C-doped Σ13 (510)[001] symmetric tilt grain boundary of bcc W, solute coverage 1.3 atoms/nm² | GGA-PBEsol (remark: the same calculation in r2SCAN missed its lab check) | segregation energy from its most stable site in bulk W (negative if bound) (most stable site): -3.06 eV